| crystal | symmetry | system | functional | remark | result |
|---|---|---|---|---|---|
| Au6LaSi2 | P4/mmm, tetragonal | (001)-plane biaxial strain: -1.6% | CHGNet 0.3.0 (machine-learned potential) | - | energy relative to the unstrained structure 0.898 meV atom⁻¹; average of the two in-plane principal stresses (tension taken as positive) -0.520 GPa |
| CdSnSi2O6 | R-3 | - | HSE06 | - | electron effective mass m* 1.01 m₀ |
| CaGa4O7 | C2/c | +1.5% uniaxial strain along [010] | HSE06 | - | calculated E_gap 4.37 eV |
| Al2GeS | I-42d, tetragonal | - | r²SCAN | - | directionally averaged hole effective mass (harmonic mean) 0.553 m₀; 50th-percentile optical transition energy 4.276 eV |
| ordered Tl2Cd0.5Hg0.5Se2 | P2/m, monoclinic | - | PBEsol | - | V/N 28.8 Å³/atom |
| Ba2BiNbO6 | C2/m, monoclinic | - | SevenNet-0+D3(BJ) (machine-learned potential) | without LO-TO splitting | highest optical phonon frequency at Γ 737 cm⁻¹ |
| NbWAgCu | Pmm2 | - | LDA | - | formation energy per atom 0.39 eV per atom |
| TaNb2WSe8 | Pmm2 | - | OFR2 | - | electronic density of states near the Fermi level (within about 0.4 eV) 0.568 states/eV per atom |
| Cd7Pt3 | Im-3m, cubic | - | MVS | - | electronic density of states near the Fermi level (within about 0.4 eV) 0.359 states/eV per atom |
| Fe2IrRhZr4 | P4/mmm, tetragonal | - | PET-OMat-S (machine-learned potential) | - | V/N 17.2 Å³/atom |
| AlRhZr | P-62m, hexagonal | - | PET-OMAD-S (machine-learned potential) | - | Voigt–Reuss–Hill shear modulus 45.77 GPa; Young's modulus E in the Hill approximation 124.4 GPa; elastic modulus C11 206.7 GPa; elastic modulus C12 108.5 GPa; elastic modulus C13 133.7 GPa; elastic modulus C33 164.3 GPa |
| RuC | Immm | - | r²SCAN | - | V/N 10.6 Å³/atom |